Formula, Functional, Remark, Calculated energy gap of the second layer [eV]
"Ga0.875Al0.125N/In0.3125Al0.5625Ga0.125N, (0001) orientation, at the in-plane lattice constant of ZnO", HSE06 with spin–orbit coupling, the electron barrier from the first layer into the second missed its lab check, 3.017
"Ga0.4375Al0.5625N/Al0.8125In0.1875N, (10−10) orientation, at the in-plane lattice constant of GaN", HSE06 with spin–orbit coupling, the electron barrier from the first layer into the second missed its lab check, 3.803
"Ga0.625Al0.375N/Al0.8125In0.1875N, (0001) orientation, at the in-plane lattice constant of GaN", HSE06 with spin–orbit coupling, the electron barrier from the first layer into the second missed its lab check, 3.908
"Ga0.8125Al0.1875N/Al0.6875In0.3125N, (10−10) orientation, at the in-plane lattice constant of GaN", HSE06 with spin–orbit coupling, the electron barrier from the first layer into the second missed its lab check, 3.229
"GaN/In0.375Al0.5Ga0.125N, (0001) orientation, at the in-plane lattice constant of ZnO", HSE06 with spin–orbit coupling, the electron barrier from the first layer into the second missed its lab check, 2.704
"Mg0.5Hg0.5S/GaSb0.375P0.625, (110) orientation, at the in-plane lattice constant of GaAs", HSE06 with spin–orbit coupling, -, 1.362